First-principles data

formula  space group  functional  result
Na$_{3}$YNp$_{2}$Se$_{6}$  C2/m, No. 12  r2SCAN+rVV10  density of states effective mass for electrons 0.74 m_e; N$_{C}$ (300 K) 1.6e+19 per cm³; energy separation to the next conduction band of the same spin 0.29 eV; energy distance to the bottom of the conduction band of opposite spin 0.38 eV; m$_{h}$ 1.3 m_e; density-of-states mass m$_{d}$* for holes 0.92 m_e
Sr$_{3}$InP$_{3}$  Pnma, No. 62  r2SCAN+rVV10  density of states effective mass for electrons 0.61 m_e; N$_{C}$ (300 K) 1.2e+19 per cm³; energy separation to the next conduction band 0.00 eV; m$_{h}$ 0.63 m_e; density-of-states mass m$_{d}$* for holes 0.83 m_e; effective density of states in the valence band at room temperature 1.9e+19 per cm³
K$_{3}$Sb$_{7}$O$_{9}$S$_{3}$  P6$_{3}$, No. 173  DFT-r2SCAN  density of states effective mass for electrons 2.5 m_e; N$_{C}$ (300 K) 9.9e+19 per cm³; energy separation to the next conduction band 0.05 eV; m$_{h}$ 5.3 m_e; density-of-states mass m$_{d}$* for holes 5.1 m_e; effective density of states in the valence band at room temperature 2.9e+20 per cm³
LaRbS2  R-3m, #166  r2SCAN+rVV10  density of states effective mass for electrons 1.6 m_e; N$_{C}$ (300 K) 5e+19 per cm³; energy separation to the next conduction band 1.17 eV; m$_{h}$ 1.7 m_e; density-of-states mass m$_{d}$* for holes 3.3 m_e; effective density of states in the valence band at room temperature 1.5e+20 per cm³
KEuCr2O8  C2/m  DFT-r2SCAN  density of states effective mass for electrons 10 m_e; N$_{C}$ (300 K) 8e+20 per cm³; energy separation to the next conduction band of the same spin 1.97 eV; energy distance to the bottom of the conduction band of opposite spin 2.06 eV; m$_{h}$ 10 m_e; density-of-states mass m$_{d}$* for holes 6.9 m_e
SrTiO3  P4mm  DFT-r2SCAN  density of states effective mass for electrons 1.2 m_e; N$_{C}$ (300 K) 3.1e+19 per cm³; energy separation to the next conduction band 0.04 eV; m$_{h}$ 1.7 m_e; density-of-states mass m$_{d}$* for holes 3.0 m_e; effective density of states in the valence band at room temperature 1.3e+20 per cm³
CuMg14CoO16  Pmmm  r2SCAN+U  density of states effective mass for electrons 3.3 m_e; N$_{C}$ (300 K) 1.5e+20 per cm³; energy separation to the next conduction band of the same spin 1.68 eV; m$_{h}$ 5.1 m_e; density-of-states mass m$_{d}$* for holes 5.2 m_e; effective density of states in the valence band at room temperature 3e+20 per cm³
NaSr$_{2}$CmTi$_{4}$O$_{12}$  P-42m, No. 111  DFT-r2SCAN  density of states effective mass for electrons 0.65 m_e; N$_{C}$ (300 K) 1.3e+19 per cm³; energy separation to the next conduction band of the same spin 0.21 eV; energy distance to the bottom of the conduction band of opposite spin 0.11 eV; m$_{h}$ 3.0 m_e; density-of-states mass m$_{d}$* for holes 3.8 m_e